First-principles data

Q: What does r2SCAN meta-GGA give for LuPb₃ (No. 139)?
A: The magnetic moment per atom is 0.0 μB per atom.

Task: estimate the G₀W₀@HSE06 result for CuFeF₆ (No. 148) (start: HSE06).
Answer: G₀W₀(HSE06) fundamental gap 4.41 eV, spin-conserving Eg^dir (G0W0/HSE06) 4.58 eV, spin splitting of the conduction band edge (HSE06+G0W0) 2.50 eV and valence band edge spin splitting (HSE06+G0W0) 0.82 eV

Q: What does r2SCAN meta-GGA give for SrMn₄Bi₃Te₂ (No. 187) (remark: the magnetic order is undecided)?
A: The magnetic moment per atom is 1.7 μB per atom.

Q: What does r2SCAN+rVV10 give for VTcI₆ (No. 31)?
A: The magnetic moment per atom is 0.0 μB per atom.

Q: What does r2SCAN meta-GGA give for ThMn2Ga2 (I4/mmm)?
A: The calculated density is 8.32 g/cm^3, the ΔE vs. competing phases is -29 meV/atom, the cohesive energy (E_coh) is 4.09 eV atom⁻¹ and the total density of states (TDOS) at EF is 0.42 per eV per atom.

Q: What does r2SCAN meta-GGA give for ScIr3B2 (P6/mmm)?
A: The calculated density is 13.85 g/cm^3, the ΔE vs. competing phases is 57 meV/atom, the cohesive energy (E_coh) is 6.98 eV atom⁻¹ and the total density of states (TDOS) at EF is 0.15 per eV per atom.

Task: estimate the r2SCAN meta-GGA result for Gd₂Pd₂Tl (No. 127).
Answer: largest local moment 7.07 μB, μ0M 0.00 T, spin polarization ratio at the Fermi energy (absolute value) 0.0 % and energy gain of the FM state over the most stable alternative spin configuration -7 meV per magnetic atom

Q: What does r2SCAN meta-GGA give for BaScCo₄P₄ (No. 123)?
A: The calculated band gap is 0.0 eV.

Task: estimate the r2SCAN meta-GGA result for tetragonal palladium difluoride.
Answer: largest altermagnetic band splitting 0.32 eV, average altermagnetic (AM) splitting of opposite-spin bands 0.067 eV and energy gain of the most stable altermagnetic configuration over the lowest non-altermagnetic one 13.1 meV per magnetic atom

Task: estimate the r2SCAN meta-GGA result for CrIr₂Pt (No. 152).
Answer: mean atomic volume 14 Å³/atom

Q: What does r2SCAN meta-GGA give for tricesium bismuthide (Cs₃Bi) (No. 221)?
A: The mean atomic volume is 116 Å³/atom.

Task: estimate the HSE06 hybrid DFT result for Li₃ScTiS₅ (No. 8).
Answer: calculated minimum direct band gap 1.41 eV